{"compound": "gas-phase reaction TaCl5 → TaCl4 + Cl", "method": "a collision-limit estimate on ωB97M(2)//PBE0-D3(BJ) with Lindemann falloff", "remark": "not checked against measurements", "log10 of an upper bound on the rate constant in s⁻¹ at 300 °C, in 100 Pa of N2": -14.5}
{"compound": "the reaction CHOH* → COH* + H* on Mo(111)", "method": "r2SCAN+rVV10//rev-vdW-DF2", "remark": "the same calculation in rev-vdW-DF2 missed its lab check", "reaction barrier measured from the adsorbed reactant [eV]": 0.33}
{"compound": "atomistic model 2 of the all-amorphous SiO2-on-InGaZnO4 stack", "system": "Zn atom (bonded to 5 O at 2.03 to 2.21 Å; 6.7 Å into the amorphous InGaZnO4 from the interface) in a stack", "method": "HSE06 hybrid DFT", "remark": "one small model of the interface", "ground-state IAO charge of Zn [e]": 1.52}
{"compound": "amorphous Si3N4 with 4.3 F and 4.3 NH per nm²", "system": "reaction RuO4 → RuO4* (in which the surface's N-Si bond parts), 1.16 nm² cell", "method": "r2SCAN+rVV10", "remark": "not checked against measurements; its edge-sharing tetrahedra may be unusually reactive; one patch of a glass that a learned potential made; the slab has a lower form", "ΔE_rxn (separated reactants → adsorbed products) [eV]": -0.44}
{"compound": "an adlayer of SiCl on Si-terminated CoSi2(111)", "system": "1.12 nm² cell", "method": "rev-vdW-DF2", "remark": "not checked against measurements", "adsorbate formation energy, averaged over all adsorbates at 0.9/nm², with respect to SiH4(g), HCl(g) and H2(g) [eV]": -1.47, "adsorbate formation energy, averaged over all adsorbates at 5.4/nm², with respect to SiH4(g), HCl(g) and H2(g) [eV]": -1.61, "adsorbate formation energy, averaged over all adsorbates at 8.1/nm², with respect to SiH4(g), HCl(g) and H2(g) [eV]": -1.59, "adsorbate formation energy, averaged over all adsorbates at 9.9/nm², with respect to SiH4(g), HCl(g) and H2(g) [eV]": -1.15}
{"compound": "perovskite polymorph of SrTiO3", "system": "pseudomorphic (111) film on SrIrO3, Cc symmetry", "method": "DFT-LDA", "remark": "not checked against measurements", "calculated bandgap energy [eV]": 2.01}
{"compound": "elementary step Al(Me-AMD)Cl* → AlCl* + Me-AMD* over the Al–Ni-terminated (110) surface of NiAl", "system": "Me-amd: N,N'-dimethylacetamidinate", "method": "harmonic transition-state theory on rev-vdW-DF2", "remark": "this method missed its lab check on barriers; no saddle was found on the path", "lg(k_fwd/s⁻¹) at 200 °C": 6.6, "lg(k_fwd/s⁻¹) at 300 °C": 7.6, "lg(k_fwd/s⁻¹) at 400 °C": 8.4, "log10 of the reverse rate constant in s⁻¹ at 300 °C, per site at unit coverages": 12.5}
{"compound": "monoclinic hafnium dioxide", "system": "defect pair of a H interstitial and Hf-site La, total magnetic moment 0 μB for q = 0 and 1 μB for q = -1", "method": "r2SCAN meta-GGA", "remark": "one charge is never the lowest (negative U); one charge would lose its carrier to a band", "ΔQ (0/-1) [amu^½ Å]": 1.94, "largest atom displacement on changing charge state, 0/-1 [angstrom]": 0.15}
{"compound": "an isolated pair of neutral Re and Pb atoms", "system": "lowest electronic state found, the interaction energy over the bare nuclei's repulsion", "method": "scalar-relativistic r2SCAN", "remark": "not checked against measurements", "interatomic screening function at 1 Å separation": 0.00402, "interatomic screening function at 1.1 Å separation": 0.00284}
{"compound": "NbI3 on Si-terminated NbSi2(10-12)", "method": "detailed balance with unit sticking on RPBE//rev-vdW-DF2", "remark": "the same calculation in rev-vdW-DF2 missed its lab check on binding energies; the surface itself rearranges", "desorption rate constant at 200 °C, log10(k/s⁻¹)": -16.6, "desorption rate constant at 300 °C, log10(k/s⁻¹)": -10.4, "desorption rate constant at 400 °C, log10(k/s⁻¹)": -6.1}
{"compound": "amorphous In-Ga-Zn-O (In:Ga:Zn = 4:2:3)", "system": "In atom (bonded to 5 O; 2.96 Å from the defect) at interstitial H (charge -1; as H on metal; nearest metals In at 1.9 Å, In at 2.1 Å, In at 3.0 Å, Zn at 3.3 Å and Ga at 3.6 Å)", "method": "r2SCAN meta-GGA", "remark": "not checked against measurements; a learned potential made the glass; usually not the lowest form at this charge; without the cell's charged background, about 0.2 eV higher per unit of positive charge; with the core hole its sign may differ", "initial-state chemical shift of the In 1s binding energy from its mean in the defect-free film [eV]": 0.17, "initial-state ΔBE(In 1s) vs. the same atom without the defect [eV]": 0.05}
{"compound": "*SiICH3 → *SiCH3 + *I on Mo3Si(110) (Si-terminated)", "method": "rev-vdW-DF2", "remark": "not checked against measurements", "ΔE_rxn (species adsorbed separately) [eV]": -0.16}
{"compound": "amorphous TiO2 with 4.1×10¹⁴ OH/cm²", "system": "reaction Si(nPr)(OMe)3 → Si(nPr)(OMe)2* + OMe* (Si(nPr)(OMe)3 = trimethoxy(propyl)silane), 10 Pa gas pressure, 1.46 nm² cell", "method": "transition-state theory on rev-vdW-DF2//r2SCAN+rVV10", "remark": "this method missed its lab check on sticking probabilities; one patch of a glass that a learned potential made", "log10(k/s⁻¹) from the adsorbed state at 250 °C": 7.5}
{"compound": "α-cristobalite SiO2(101) with 4.9 single silanols per nm²", "system": "Zr atom (in C9H17N2Zr; bonded to 2 N and 5 C, and to O of the surface) of the adsorbed product of the step O-H* + ZrCp(NMe2)3 → O-Zr(C5H5)(NMe2)2* + HNMe2, coverage 0.61 per nm²", "method": "PBEsol ΔSCF on r2SCAN+rVV10 geometries", "remark": "its lab check passed, but had no case like this; its calibration, in a metal, may not carry over; the product may have lower forms; less sure for a transition metal in a compound", "Zr 3d5/2 core ionization energy (relative to the vacuum level of the surface with no adsorbate, calibrated using one experimental peak) [eV]": 186.12}
{"compound": "acid ionization C6H6N3⁺(aq) ⇌ H⁺(aq) + C6H5N3(aq)", "system": "ligand, in any protonation state: benzotriazole", "method": "ωB97M-V/SMD//B3LYP-D4 with 12 explicit outer waters", "remark": "the method's mean absolute error on like measurements is 1.1 log units", "ionisation constant pKa at 25 °C": 0.1, "ΔG°_rxn(25 °C) [kJ mol⁻¹]": 0.4}
{"compound": "gas-phase reaction TeEt2 → TeEt + Et", "method": "a collision-limit estimate on PBE0-D3(BJ)", "remark": "not checked against measurements", "maximum possible log10 k∞ at 200 °C, k∞ in s⁻¹": -3.3, "maximum possible log10 k∞ at 300 °C, k∞ in s⁻¹": 0.8, "maximum possible log10 k∞ at 400 °C, k∞ in s⁻¹": 3.6}
{"compound": "the gas-phase dissociation RuOI → RuI + O", "method": "CCSD(T)//ωB97X-D3(BJ)", "remark": "not checked against measurements; some of this molecule's thresholds have a large triples correction; a ground state's spin is unsure", "bond dissociation energy at 0 K [eV]": 4.79}
{"compound": "clean Rh(111)", "system": "surface Rh atom (bonded to 9 Rh, and to 2 C of the adsorbate; 0.2 Å above the adsorbate-free surface's top heavy atom; one of 2 alike) beside intact adsorbed pyrrole, surface coverage 1.01 nm⁻²", "method": "RPBE ΔSCF on r2SCAN+rVV10 geometries", "remark": "its lab check passed, but had no case like this", "Rh 3d5/2 BE (vs. EF, one-point calibration to experiment) [eV]": 307.24, "Rh 3d5/2 BE shift from the substrate signal [eV]": 0.02}
{"compound": "zinc-blende InP", "space_group": "F-43m", "system": "interstitial W", "method": "DD-RSH-CAM", "remark": "a lower state may be missing; a charge may not be stable; a further charge may be stable; this method missed its lab check", "highest stable charge state [e]": 4}
{"compound": "amorphous Ga-Zn oxide (Ga:Zn = 2:1)", "system": "Ga atom (neighbours O at 1.83, 1.85, 1.87 and 1.88 Å; nearest metal Ga at 3.03 Å; 4.53 Å from the defect) at an O vacancy (charge +1; the missing O was bonded to 2 Ga and 1 Zn; nearest metals Ga at 1.7 Å, Ga at 1.8 Å, Zn at 2.2 Å, Zn at 3.0 Å and Ga at 3.0 Å)", "method": "LAK on r2SCAN geometries", "remark": "not checked against measurements; a learned potential made the glass; the isotropic part lacks core polarization; this form is never the stable one in HSE06", "Fermi contact term of the ⁶⁹Ga nucleus [MHz]": 54.2, "⁶⁹Ga hyperfine tensor eigenvalue closest to zero [MHz]": 51.3, "principal value of A(⁶⁹Ga) with the second-largest magnitude [MHz]": 51.6, "principal ⁶⁹Ga HFCC (largest in magnitude) [MHz]": 59.6}
{"compound": "monoclinic P21/c Hf0.5Zr0.5O2 with 6.25% cation-site Al doping and 1.56% of O sites vacant for charge compensation", "system": "in-plane lattice fixed to the polar phase's (111) plane at -1% biaxial strain, most stable orientation of this phase, one Hf15Zr15Al2O63 special quasirandom structure", "method": "r2SCAN+rVV10", "remark": "not checked against measurements; the monoclinic phase is strongly distorted", "short lattice constant of the pseudocubic cell [angstrom]": 5.048, "intermediate pseudo-cubic cell parameter [angstrom]": 5.127, "longest pseudocubic axis [angstrom]": 5.330}
{"compound": "a-InGaZnO4 with OH coverage of 6.9 nm⁻²", "system": "Si atom (in Cl4HOSi2; bonded to O, Cl and Si, and to O of the surface) of the adsorbed product of the step O-Si(SiCl3)Cl2* + H2O → O-Si(SiCl3)Cl(OH)* + HCl (earlier: Si2Cl6 binds at O-H and loses Cl as HCl; SiCl3 = trichlorosilyl), surface coverage 0.86 nm⁻²", "method": "PBEsol ΔSCF on r2SCAN+rVV10 geometries", "remark": "its lab check passed, but had no case like this; one small patch, and a learned potential made the glass; the surface is metastable, as it has a lower form; the product may have lower forms", "Si 2p3/2 core ionization energy (relative to the vacuum level of the surface with no adsorbate, calibrated using one experimental peak) [eV]": 106.57}
{"compound": "gas-phase dissociative ionization e⁻ + InMe(AsH3) → InMe + AsH3⁺ + 2 e⁻", "method": "PBE0-D3(BJ)//ωB97X-D3(BJ)", "remark": "not checked against measurements", "thermochemical threshold at 0 K [eV]": 9.84}
{"compound": "superlattice of alternating rutile TiO2 and GeO2 layers in the (100) orientation", "system": "2 and 1 cation planes in turn, stress-free, space group Pnnm, the ideal rutile cell's axes, single domain at 0 K and fixed strain", "method": "DFT-LDA", "remark": "the same calculation in r2SCAN+rVV10 missed its lab check; undoped rutile TiO2 comes out much too soft", "dielectric constant perpendicular to the layers from a finite difference between ±1 MV/cm": 34.9, "field-induced out-of-plane polarization at 1 MV/cm [μC cm⁻²]": 3.00, "stored energy density at an out-of-plane field of 1 MV/cm [J/cm³]": 1.49}
{"compound": "HCl(a) → Cl(a) + H(a) step on a tetragonal MoSi2(112) slab with Si termination and a pre-existing F adlayer of 9.7 atoms per nm²", "system": "surface cell area 1.24 nm²", "method": "harmonic transition-state theory on RPBE//rev-vdW-DF2", "remark": "the surface itself rearranges; may include a further rebuilding of the surface; any barrier to entering the layer is left out", "log10 of the reactive sticking coefficient at 300 °C, neglecting site blocking by the layer": -9.5}
{"compound": "electron-impact dissociative attachment of MoH2F3 gas forming MoH2F2 and F⁻", "method": "PBE0-D3(BJ)//ωB97X-D3(BJ)", "remark": "not checked against measurements; a ground state's spin is unsure", "thermochemical threshold at 0 K [eV]": 1.06}
{"compound": "bond scission of adsorbed RuCl2(CO) that gives RuCl(CO)* and Cl* on ruthenium (0001)", "method": "RPBE//rev-vdW-DF2", "remark": "the saddle is mainly another motion than the bond's breaking", "reaction barrier measured from the adsorbed reactant [eV]": 0.08}
{"compound": "surface reaction SiHCl3_ads → SiHCl2_ads + Cl_ads on single-crystal Cu(111)", "method": "optB88-vdW//rev-vdW-DF2", "remark": "the same calculation in rev-vdW-DF2 missed its lab check", "reaction barrier measured from the adsorbed reactant [eV]": 0.76, "apparent activation energy relative to the gas-phase reactant [eV]": 0.27}
{"compound": "formation of Al(N(CH3)2)2Br* and TiBr3* from Al(N(CH3)2)2* and TiBr4* on the Al termination of γ-TiAl(110)", "method": "r2SCAN+rVV10//rev-vdW-DF2", "remark": "this method puts whole depositions too far uphill; the energy of spin polarization is rev-vdW-DF2's; the slab's lower magnetic state isn't used", "ΔE_rxn (species adsorbed separately) [eV]": 0.03}
{"compound": "O vacancy occupied by a single H atom in amorphous In-Sn-Zn-O (In:Sn:Zn = 3:1:2)", "method": "r2SCAN meta-GGA", "remark": "a learned potential made the glass; not checked against measurements", "SD over sites of the vacancy-filling reaction energy per H atom, H2 gas as source, charge 0 before and +1 after filling, EF = E_CBM [eV]": 0.38, "SD over sites of the vacancy-filling reaction energy per H atom, H2 gas as source, charge +2 before and +1 after filling, EF = E_CBM [eV]": 0.43}
{"compound": "isolated neutral Sc–Tc diatomic system", "system": "lowest electronic state found, classical scattering, repulsive part of the potential, Tc projectile on a stationary Sc target, lab-frame energy", "method": "scalar-relativistic r2SCAN", "remark": "not checked against measurements", "nuclear stopping cross section at 318 eV [eV Å²]": 500, "nuclear stopping cross section at 953 eV [eV Å²]": 973, "nuclear stopping cross section at 3178 eV [eV Å²]": 1810, "nuclear stopping cross section at 9534 eV [eV Å²]": 2720}
{"compound": "non-crystalline In-Ga oxide of metal composition In:Ga = 1:5", "system": "O atom (bonded to 2 In and 1 Ga; to 2 In and 2 Ga without the defect; 2.89 Å from the defect) at interstitial H (charge +1; as a hydroxyl; nearest metals Ga at 2.4 Å, Ga at 2.5 Å, In at 2.7 Å, Ga at 2.8 Å and Ga at 3.0 Å)", "method": "r2SCAN meta-GGA", "remark": "not checked against measurements; a learned potential made the glass; without the cell's charged background, about 0.2 eV higher per unit of positive charge; with the core hole its sign may differ", "initial-state chemical shift of the O 1s binding energy from its mean in the defect-free film [eV]": -0.52, "initial-state ΔBE(O 1s) vs. the same atom without the defect [eV]": -0.08}